First-principles data

formula & case & theory & remark & result \\
\hline
HfO2/SiO2 on Si0.75Ge0.25(001) strained to Si & Ge atom (bonded to 3 Si at 2.38 to 2.48 Å; 2.2 Å from the defect's centre; 3.2 Å into the Si0.75Ge0.25 from the Si0.75Ge0.25/SiO2 interface at the channel's upper face) at a Si vacancy (charge -1; spin moment 1 μB; 1.7 Å into the Si0.75Ge0.25 from the Si0.75Ge0.25/SiO2 interface at the channel's upper face) in a stack & HSE06 ΔSCF & atoms' shifts narrowly missed their lab check; one small model of the interface; the alloy is an ordered stand-in; the mean of any spin-split line; atoms move off their sites & Ge 2p core-level shift relative to the mean binding energy inside defect-free Si0.75Ge0.25 -0.95 eV \\
Ga-Zn-O in the amorphous phase (Ga:Zn at. ratio 1:2) & Zn atom (with a share of the trapped electrons; neighbours O at 1.94, 2.00 and 2.21 Å; nearest metal Zn at 2.48 Å; 2.31 Å from the defect) at interstitial H (charge -1; as a hydroxyl; nearest metals Zn at 2.3 Å, Zn at 2.4 Å, Zn at 2.6 Å, Zn at 2.7 Å and Ga at 3.0 Å) & DFT-r2SCAN & not checked against measurements; a learned potential made the glass; metals trap two of the electrons, and in HSE06 such forms are almost never as stable as charge +1; includes a lasting rearrangement of the glass; without the cell's charged background, about 0.2 eV higher per unit of positive charge; with the core hole its sign may differ & initial-state contribution to the Zn 1s binding energy shift from the average over Zn atoms in the defect-free film 0.34 eV; Zn 1s binding energy shift in the initial-state approximation, relative to the same atom without the defect 0.86 eV \\